Computed values

Calculations on the molybdenum iridium silicide MoIrSi (space group Imma) with r2SCAN yield a formation energy of -0.30 eV per atom.